Simulation summary

1. F-loss channel forming CH₂F⁻ in DEA to gaseous CH₂F₂: PBE0-D3(BJ)//ωB97X-D3(BJ) (remark: not checked against measurements) thermodynamic threshold energy at 0 K 4.96 eV
2. the gas-phase ion-pair formation e⁻ + VCl3(NCO) → VCl2(NCO)⁺ + Cl⁻ + e⁻: r2SCAN-D4//ωB97X-D3(BJ) (remark: not checked against measurements) thermodynamic threshold energy at 0 K 8.51 eV
3. the gas-phase dissociative ionization e⁻ + C5F10O → CF3C(O)C(CF3)2⁺ (as loosely held pieces) + F + 2 e⁻, parent molecule: perfluoro(3-methyl-2-butanone): r2SCAN-D4//ωB97X-D3(BJ) thermodynamic threshold energy at 0 K 12.04 eV
4. gas-phase dissociative ionization e⁻ + Hf(NMe2)(OH) → Hf(OH)⁺ + NMe2 + 2 e⁻: ωB97M-V//ωB97X-D3(BJ) (remark: not checked against measurements; spin-contaminated) thermodynamic threshold energy at 0 K 10.27 eV
5. gas-phase electron-impact dissociative ionization e + SOBr → SBr⁺ + O + 2e: r2SCAN-D4//ωB97X-D3(BJ) (remark: not checked against measurements) thermodynamic threshold energy at 0 K 14.15 eV
6. gas-phase dissociative ionization e⁻ + AlMe3(NHMe2) → AlMe3 + HNMe2⁺ + 2 e⁻: r2SCAN-D4//ωB97X-D3(BJ) (remark: not checked against measurements) thermodynamic threshold energy at 0 K 9.13 eV
7. gas-phase MoF₅⁺ production via e⁻ + MoF₅(OH) → MoF₅⁺ + OH + 2e⁻: ωB97M-V//ωB97X-D3(BJ) (remark: not checked against measurements) thermodynamic threshold energy at 0 K 12.88 eV
8. gas-phase ion-pair formation e⁻ + ZnEt(OtBu) → Zn(OtBu)⁻ + C2H5⁺ + e⁻: B2GP-PLYP-D3(BJ)//ωB97X-D3(BJ) (remark: not checked against measurements) thermodynamic threshold energy at 0 K 9.36 eV
9. gas-phase dissociative electron attachment e⁻ + Ga(OiPr) → Ga⁻ + OiPr: CCSD(T)//ωB97X-D3(BJ) (remark: not checked against measurements; an atom's spin-orbit lowering may be too small) thermodynamic threshold energy at 0 K 3.98 eV
10. gas-phase electron-impact dissociative ionization e + MoOBr → MoO⁺ + Br + 2e: r2SCAN-D4//ωB97X-D3(BJ) (remark: not checked against measurements; a ground state's spin is unsure) thermodynamic threshold energy at 0 K 11.79 eV
11. gas-phase ion-pair formation e⁻ + NEtMe → CH3NCHCH3⁺ + H⁻ + e⁻, parent molecule: ethylmethylaminyl radical: r2SCAN-D4//ωB97X-D3(BJ) (remark: not checked against measurements) thermodynamic threshold energy at 0 K 9.15 eV
12. gas-phase DEA pathway from GeH₃(OH) to the fragment anion OH⁻ and its neutral counterpart GeH₃: CCSD(T)//ωB97X-D3(BJ) (remark: not checked against measurements) thermodynamic threshold energy at 0 K 2.50 eV